Simulation summary

Compound, Symmetry, Theory, Remark, Result
LuOF, R-3m, HSE06, -, calculated smallest direct gap 6.957 eV; shear modulus (Hill average) 69.76 GPa; Young's modulus (Hill average) 181.3 GPa; elastic constant C11 253.3 GPa; elastic constant C12 109.5 GPa; elastic constant C13 106.8 GPa
Pb4S3Te, Cmmm, PBEsol, doubtful: the gap is so narrow that the bands may be crossed or inverted, calculated smallest direct gap 0.133 eV